Si0.5Ge0.5(100) carrying OH on the Si and H on the Ge of each dimer, alternately on either side of the row, reaction MoF6 → MoF6* (in which the surface's Si-Ge bond parts), A = 1.22 nm² per cell
functional: r2SCAN+rVV10
remark: not checked against measurements; one random arrangement of the alloy; other bonds change too; the path was followed in a higher electronic state
energy of the adsorbed products relative to the separated reactants: -2.17 eV

bare Ru(0001), reaction CH3O3S* + H2O → MeSO3H + OH* at a full inhibitor layer of methanesulfonic acid (bound by MeSO3H → CH3SO3* + ½ H2; 5.7 per nm²), 1.57 nm² cell
functional: RPBE//r2SCAN+rVV10
remark: r2SCAN+rVV10 missed its lab check on layers' densities and losses; the reference surface relaxed to a lower form
energy of the adsorbed products relative to the separated reactants: 0.73 eV
overall reaction energy, separated reactants to separated products: 1.10 eV
desorption energy of the gaseous by-product: 0.38 eV

methylated amorphous SiO2 with 2.8 × 10¹⁴ Si-CH3/cm² and 1.4 × 10¹⁴ OH/cm² (SiOCH model), reaction O-H* + NiCp2 → O-Ni(C5H5)* + CpH (NiCp2 = bis(cyclopentadienyl)nickel), A = 1.45 nm² per cell
functional: rev-vdW-DF2//r2SCAN+rVV10
remark: not checked against measurements; its electronic state is in doubt; one patch of a glass that a learned potential made; the slab may have a lower form
energy of the adsorbed products relative to the separated reactants: -0.14 eV
desorption energy of the gaseous by-product: 0.53 eV

a-Al2O3 at 7.2 OH nm⁻² with surface-bound O-Ru(C6H6)(chd·H)* from the Ru(C6H6)(chd) + O-H* step that moves H onto chd, reaction Ru(C6H6)(chd·H)* + H2 → Ru(chd·H)(H2)* + C6H6 (with the co-reactant's H-H bond parted), A = 1.11 nm² per cell
functional: optB88-vdW//r2SCAN+rVV10
remark: not checked against measurements; one patch of a glass that a learned potential made; the slab has a lower form
overall reaction energy, separated reactants to separated products: 0.77 eV

amorphous HfO2 at 6.7 OH·nm⁻² bearing the O-MoH(C5H5)2* species left when Cp2MoH2 reacts with O-H* and gives off H2, reaction MoH(C5H5)2* + H2 → MoH2(C5H5)2* + H* (with that H on an atom that held the fragment), A = 1.19 nm² per cell
functional: optB88-vdW//r2SCAN+rVV10
remark: not checked against measurements; a product has no bond to the surface, and might desorb; one patch of a glass that a learned potential made; other bonds change too
energy of the adsorbed products relative to the separated reactants: -0.88 eV

bare Mo(110), reaction MoF6 → MoF4* + F* + F* at a full inhibitor layer of acetic acid (bound by AcOH → C2H3O* + O* + ½ H2; 3.9 per nm²), 1.54 nm² cell
functional: rev-vdW-DF2//r2SCAN+rVV10
remark: not checked against measurements
energy of the adsorbed products relative to the separated reactants: -1.42 eV

TiN(100) (clean surface), reaction [C2H2N3]* + Mo(CO)6 → [C2H2N3]Mo(CO)5* + CO at a full inhibitor layer of 1,2,4-triazole (bound by triazole → C2H2N3* + ½ H2; 5.6 per nm²), A = 1.78 nm² per cell
functional: optB88-vdW//r2SCAN+rVV10
remark: not checked against measurements
energy of the adsorbed products relative to the separated reactants: -0.38 eV
overall reaction energy, separated reactants to separated products: -0.11 eV

pristine W(110), reaction Hf(NMe2)4 → Hf(NMe2)3* + NMe2* (Hf(NMe2)4 = tetrakis(dimethylamido)hafnium) at a full inhibitor layer of (dimethylamino)dimethyl(3,3,3-trifluoropropyl)silane (bound by SiMe2(C2H4CF3)(NMe2) → SiC6H13NF3* + CH3*; 1.3 per nm²), A = 1.48 nm² per cell
functional: r2SCAN+rVV10
remark: not checked against measurements; the inhibitors move aside, over an unknown barrier
energy of the adsorbed products relative to the separated reactants: -0.81 eV